Computed values

crystal & symmetry & case & functional & remark & result & expt. \\
\hline
Ga$_6$PAs$_5$(100) surface & #5 & 17.9 Å thick layer & r2SCAN+SOC & doubtful: it includes the strain energy of another functional's geometry & specific surface energy 0.72 J/m2 & - \\
YPd6Ga4 & P-6m2 & neutral Y-on-Pd antisite (4-fold site), 33-atom cell, from the pure elements & AM05 & doubtful: it includes the strain energy of another functional's geometry & ΔE$_f$ 1.31 eV & - \\
Sc$_3$Se & #62 & - & PBEsol & - & electronic DOS in a window of about ±0.4 eV centered on the Fermi energy 1.063 states/eV per atom & - \\
SnInScF$_6$ & #143 & freestanding sheet, 2L & rVV10 & - & cleavage energy 0.55 J/m2 & - \\
Mn3Si & Fm-3m & Ni substituting for Si, 1 in 8 & r2SCAN+rVV10 & doubtful: the cells may be in different spin or electronic states, so their differences needn't come from the stated change & electronic DOS in a window of about ±0.4 eV centered on the Fermi energy 0.624 states/eV per atom; spin polarization near the Fermi level 37.73 %; M$_{tot}$ per cell 56.06 Bohr magnetons; highest spin moment of any atom 3.230 Bohr magnetons & - \\
NbLiO$_2$(11$\bar{2}$0) surface & #160 & 5.8 Å thick layer & HSE06 & - & E$_{vac}$ − E$_{VBM}$ 3.15 eV & - \\
Hf2VGe2 & P4/mbm & - & PBEsol & - & elastic Debye temperature θ$_D$ 388.5 K & - \\
CrVTaC$_2$ & #160 & - & r2SCAN & - & electronic DOS in a window of about ±0.4 eV centered on the Fermi energy 0.662 states/eV per atom & - \\
VSe5 & - & Mo substituting for V in a sheet, 1 in 6 & HSE06 & - & M$_{tot}$ per cell 5.517 Bohr magnetons; highest spin moment of any atom 1.409 Bohr magnetons & - \\
Sn$_4$ZrS$_2$Se$_8$ & #8 & freestanding sheet, 1-layer & HSE06+D3(BJ) & doubtful: it includes the strain energy of another functional's geometry & formation energy -0.53 eV atom⁻¹ & - \\
Mg$_2$HgS$_2$Te & #156 & - & r2SCAN & - & hole conductivity effective mass (directional harmonic mean) 0.255 m_0 & - \\
Al$_6$CuAgNi$_2$ & #156 & - & r2SCAN & - & formation energy -0.37 eV atom⁻¹ & - \\
Ba3Cr2S6 & R-3c & neutral Ba vacancy, 44-atom cell, from the pure elements & PET-OMat-S (machine-learned potential) & not the ground state & ΔE$_f$ 4.44 eV & - \\
wurtzite MgTe & - & arsenic substituting for magnesium, 1 out of 18 & EV93 & - & computed largest E$_g$ near the Fermi energy 0.804 eV; computed energy separation between the highest filled and lowest empty states 0.804 eV & undoped MgTe (β, wurtzite, P63mc): band gap = 3.49 eV (direct) \\
PdNiAuIn2 & P3m1 & (11-20) surface, 8.8 Å film & r2SCAN & - & average nearest-neighbor distance 2.609 Å; slab thickness d between the centres of the outermost atoms 7.185 Å; separation of the closest pair of atoms 2.521 Å & - \\
LuMnO3 & Pnma & Pb substituting for Mn, 12.5% Pb & r2SCAN & - & unit cell dimension a 5.828 Å; unit-cell parameter b 7.432 Å; c-axis lattice parameter 5.253 Å; mean distance between the dopant and its 6 nearest neighbours 2.352 Å; volume change per atom 3.940 % & - \\
Ag$_2$Pd(001) surface & #62 & 9.1 Å thick layer & HISS & - & computed band gap 0.00 eV & - \\
GaMnNi$_2$(100) surface & #139 & 5.6 Å thick layer & PET-OMat-S (machine-learned potential) & - & specific surface energy 1.78 J/m2 & - \\
Hf$_2$CN & #141 & sulfur substituting for nitrogen, 1 out of 8 & optPBE-vdW & - & electronic DOS in a window of about ±0.4 eV centered on the Fermi energy 0.230 states/eV per atom & - \\
HfLi$_2$Na$_2$O$_4$ & #12 & - & SevenNet-l3i5+D3(BJ) (machine-learned potential) & - & formation energy -2.44 eV atom⁻¹ & - \\
AlPtHf & #190 & - & HSEsol & - & electronic DOS in a window of about ±0.4 eV centered on the Fermi energy 0.296 states/eV per atom & - \\
NbTiZrN$_3$ & #107 & neutral niobium vacancy, simulation box of 30 atoms & r2SCAN & - & electronic DOS in a window of about ±0.4 eV centered on the Fermi energy 0.306 states/eV per atom & - \\
ScHfAg4 & P4/mmm & - & r2SCAN & - & computed band gap 0.00 eV & - \\
GaScY(001) surface & #62 & 8.2 Å thick layer & PBEsol & - & electronic DOS in a window of about ±0.2 eV centered on the Fermi energy 1.326 states/eV per atom & - \\
K3Cu3As2 & R-3m & neutral K vacancy (18-fold site), 32-atom cell, from the pure elements & PBEsol & - & ΔE$_f$ 1.60 eV & - \\
PtSnTiS$_6$ & #146 & freestanding sheet, 4L & rVV10 & doubtful & E$_{vac}$ − E$_{CBM}$ 5.64 eV & - \\
ordered Mg$_{0.5}$Zn$_{0.5}$S & #115 & indium substituting for zinc, 1 out of 8 & HSE06 & - & computed largest E$_g$ near the Fermi energy 2.544 eV; computed energy separation between the highest filled and lowest empty states 0.371 eV; M$_{tot}$ per cell 0.996 Bohr magnetons; highest spin moment of any atom 0.303 Bohr magnetons & - \\
Ga6Al2P7Sb & P1 & In substituting for Al (next to 2 P and 2 Sb), 1 in 4 & PBEsol & - & ΔE$_{sub}$ 0.78 eV & - \\
Cu2FeSiS4 & Pmn21 & B substituting for Si, 1 in 4 & PBEsol & - & ΔE$_{sub}$ 0.67 eV & - \\
VMoS$_3$Se & #25 & neutral interstitial copper atom, simulation box of 24 atoms & LDA & - & electronic DOS in a window of about ±0.4 eV centered on the Fermi energy 0.440 states/eV per atom & - \\
CoLaSrH$_6$(110) surface & #216 & 5.1 Å thick layer & HISS & doubtful: it includes the strain energy of another functional's geometry & specific surface energy 0.89 J/m2 & - \\
V$_4$Co$_3$CaO$_{12}$ & #204 & nitrogen substituting for oxygen, 1 out of 24 & r2SCAN & - & electronic DOS in a window of about ±0.4 eV centered on the Fermi energy 0.312 states/eV per atom; spin polarization near the Fermi level 89.22 %; M$_{tot}$ per cell 25 Bohr magnetons & - \\